Mg4Ga2N (I4_1/amd), (110)-oriented surface, slab thickness = 4.5 Å / HSE06 / calculated band gap: 0.00 eV